monoclinic ZrO2 in P21/c, Mg on Zr's site next to N on O's site, charge +2, spin 1/2, on the O site with 3 Zr at a mean 2.09 Å, about C1 symmetry, nucleus: Zr with 6 O at 2.00 to 2.30 Å and 1 N at 2.63 Å, 2.63 Å from the atom with the most spin by DD-PBE0 on HSE06 geometries → C_Q(⁹¹Zr) 55.8 MHz, Voronoi spin population of the atom 0.027 electrons
hafnium zirconate in Pc, No. 7, F dopant on an O site next to a F dopant on an O site, polar orthorhombic phase, Hf and Zr in alternate (001) planes, charge +1, spin 1/2, on the O site with 1 Hf and 2 Zr at a mean 2.11 Å and the O site with 2 Hf and 1 Zr at a mean 2.11 Å, about C1 symmetry, nucleus: Zr with 5 O at 2.13 to 2.22 Å and 2 F at 2.18 to 2.33 Å, with the most spin by PBEsol on HSE06 geometries (remark: not checked against measurements; this charge is never the stable one; the sign means little, as η is near 1) → C_Q(⁹¹Zr) 43.2 MHz